Calculated properties

G0W0@ωB97X-D3(BJ)//ωB97X-D3(BJ) gives gaseous C2H5 (name: ethyl radical) (remark: not checked against measurements) a BE of occupied level 1 (levels counted from the highest, degeneracies grouped) of 8.6 eV, a BE of occupied level 2 (levels counted from the highest, degeneracies grouped) of 13.2 eV, a BE of occupied level 3 (levels counted from the highest, degeneracies grouped) of 13.8 eV, a BE of occupied level 4 (levels counted from the highest, degeneracies grouped) of 14.1 eV, a BE of occupied level 5 (levels counted from the highest, degeneracies grouped) of 14.3 eV and a BE of occupied level 6 (levels counted from the highest, degeneracies grouped) of 14.9 eV.
RPBE predicts that Hf diffusion along the coincidence interface of Rh(111) with Ti-terminated TiN(111) (matched at 16:13 surface cells, rotated by 13.9°, TiN strained by -0.4% and -0.4%) (remark: the same calculation in r2SCAN missed its lab check; an idealized interface; metastable, as the host can rebuild around the defect) has a substitutional hafnium–rhodium vacancy pair energy relative to the most stable hafnium state there of 1.20 eV.
PBEsol on HSE06 geometries predicts that Li substituting for Al in 2H-AlN (+1 charge state, S = 3/2, near-C3v symmetry) has a total net spin on aluminum atoms of 0.06 electrons, a total net spin on lithium atoms of 0.10 electrons and a total net spin on nitrogen atoms of 2.84 electrons.
HSE06 on r2SCAN geometries gives a Ga atom (bonded to 5 O; 2.77 Å from the defect) at an O vacancy holding one H (charge +1; as H on metal; the missing O was bonded to 1 In and 2 Ga; nearest metals Ga at 1.7 Å, In at 2.2 Å, Ga at 2.8 Å, Ga at 3.0 Å and Ga at 3.3 Å) in non-crystalline In-Ga oxide of metal composition In:Ga = 1:5 (remark: such values missed their lab check; a learned potential made the glass; includes a lasting rearrangement of the glass) a gallium-71 quadrupolar coupling C_Q of -26.4 MHz.
LAK on r2SCAN geometries gives an In atom (bonded to 5 O; to 6 O without the defect; 2.52 Å from the defect) at an O vacancy (charge +2; the missing O was bonded to 3 In; nearest metals In at 2.1 Å, In at 2.2 Å, In at 2.5 Å, In at 3.4 Å and In at 3.8 Å) in amorphous In2O3 (remark: such values missed their lab check, which had only other elements; a learned potential made the glass) a ¹¹⁵In nuclear quadrupole coupling constant (C_Q) of 272 MHz.
r2SCAN on HSE06 geometries gives Rh substituting for Si in 4H-SiC (4H polytype, charge 0, spin 1/2, on the hexagonal site of Si, about Cs symmetry, nucleus: C with 4 Si at 1.88 to 1.89 Å, 4.76 Å from the atom with the most spin) (remark: in a test radical the isotropic part was over 25% off the all-electron value) an A_iso(¹³C) of 17.2 MHz and a b(¹³C) (where A∥ = a + 2b) of 1.99 MHz.
ωB97M-V/SMD//B3LYP-D4 with no outer waters predicts that the uncharged aqueous species [Zn(CH₂N₅)(OH)(H₂O)₃] (distorted trigonal bipyramidal, singlet, ligand bound by 1 ring N; ligand, in any protonation state: 5-aminotetrazolate) has an E_HOMO of -9.347 eV, an ε_LUMO (orbital may be diffuse) of 0.593 eV, a continuum-model energy of solvation of -162.2 kJ mol⁻¹ and a total dipole moment of 9.75 D.
HSE06 on r2SCAN geometries gives an O atom (neighbours Ga at 1.89 Å (which has 4 O), Zn at 2.00 Å (4 O), Zn at 2.04 Å (3 O), Zn at 2.11 Å (5 O); 2.8 Å from the defect) at an O vacancy (charge +2; the missing O was bonded to 1 Ga and 3 Zn; nearest metals Zn at 2.1 Å, Zn at 2.3 Å, Zn at 2.5 Å, Ga at 3.1 Å and Zn at 3.3 Å) in non-crystalline Ga-Zn oxide of metal composition Ga:Zn = 1:2 (remark: such values missed their lab check; a learned potential made the glass; includes a lasting rearrangement of the glass) a ¹⁷O NMR quadrupolar coupling parameter C_Q of -4.44 MHz and a η (EFG) of 0.42.
harmonic transition-state theory on r2SCAN+rVV10//rev-vdW-DF2 predicts that the reaction AlH3(N(CH3)3)* → AlH2(N(CH3)3)* + H* on Al/Ni-terminated NiAl(110) precovered with 2.4 dmap per nm² (1.64 nm² cell, dmap: 1-dimethylamino-2-propoxide) (remark: the same calculation in rev-vdW-DF2 missed its lab check on clean surfaces' barriers; the layer has a lower arrangement that the search missed; any barrier to entering the layer is left out; may be too fast, as any rise to the separated fragments isn't counted) has a base-10 logarithm of the reaction probability per incident gas molecule at 300 °C, if not blocked by the layer of 0.0.
ωB97M-V//r2SCAN+rVV10 with a CCSD(T) cluster correction gives the etch step (*Ge)3GeF + H2O(g) → (*Ge)3Ge(OH) + HF(g) (H2O replacing F) on Ge(111) with one F bonded to every outermost Ge atom (1.25 nm² surface cell) (remark: not checked against measurements) a ΔE_ads before reaction (negative if bound) of -0.55 eV, an energy of reaction between the separated reactants and the separated products of 0.07 eV, an energy change from the separated reactants to the products as adsorbed, desorption not included of -0.33 eV and a ΔE_des of the gaseous product of 0.40 eV.
HSE06 hybrid DFT gives a F–F defect pair (F_O–F_O) in HfZrO₄ (space group #7) (polar orthorhombic phase, Hf and Zr in alternate (001) planes, charge -1, spin 1/2, on the O site with 1 Hf and 2 Zr at a mean 2.11 Å and the O site with 1 Hf and 2 Zr at a mean 2.11 Å, about C1 symmetry, nucleus: Zr with 6 O at 2.09 to 2.55 Å and 1 F at 2.14 Å, 3.31 Å from the atom with the most spin) (remark: hardly checked against measurements for such a metal; this charge is never the stable one; the orbital term is left out, and may be large; the isotropic part lacks core polarization) a b(⁹¹Zr) (axial hf coupling, A∥ = a + 2b) of -8.01 MHz.
r2SCAN meta-GGA gives Y substituting for Al in ScAl (space group #221) (chemical potentials bounded by the elemental phases or spontaneous vacancy formation, competing compounds not considered) (remark: not checked against measurements) an Y impurity formation energy in the Sc-rich limit, referenced to bulk Y of 0.74 eV and an Y impurity formation energy in the Al-rich limit, referenced to bulk Y of 1.73 eV.
r2SCAN-D4//rev-vdW-DF2 gives gaseous Bi2(Et)4 in the saturated vapor over solid Bi2(Et)4 (molecular crystal in the P21/c structure, primitive cell of 2 formula units) (remark: the same calculation in rev-vdW-DF2 missed its lab check on differences between like compounds; melting and decomposition are ignored; this method overstates metal-organics' vapor pressures, on average over tenfold) a mole fraction x at the 1 Torr vapor-pressure temperature of 1.
r2SCAN meta-GGA predicts that a Zn atom (bonded to 4 O and 1 H; to 4 O without the defect; 1.92 Å from the defect) at an O vacancy holding one H (charge +1; as H on metal; the missing O was bonded to 1 In, 1 Ga and 1 Zn; nearest metals In at 1.7 Å, Zn at 2.1 Å, Ga at 2.4 Å, In at 3.2 Å and In at 3.4 Å) in a-InGaZnO (In:Ga:Zn = 2:3:1) (remark: such values missed their lab check; a learned potential made the glass; includes a lasting rearrangement of the glass) has a C_Q (e²qQ/h) of ⁶⁷Zn of 13.1 MHz and a η (EFG) of 0.79.
rev-vdW-DF2 predicts that MoH2(EtCp)2 adsorbed on Mo(110) precovered with 9.1 H per nm² (1.75 nm² cell) (remark: an adsorbate's ring lies on the surface, and has nearly left its metal) has a q_ads (Bader) of -1.35 e, an adsorption-induced work function change of -1.04 eV and a largest harmonic frequency of the adsorbed species of 3145 cm^-1.
harmonic transition-state theory on r2SCAN+rVV10//rev-vdW-DF2 predicts that the Si₃H₈* → SiH₃SiH₂* + SiH₃* step on a mixed Ni/Si-terminated NiSi(111) slab carrying 6.9 co-adsorbed Cl per nm² (surface cell area 1.16 nm²) (remark: the same calculation in rev-vdW-DF2 missed its lab check on clean surfaces' barriers) has a 300 °C reverse rate constant per site at unit coverages, log10(k/s⁻¹) of -13.2 and a base-10 logarithm of the reaction probability per incident gas molecule at 300 °C, if not blocked by the layer of -19.2.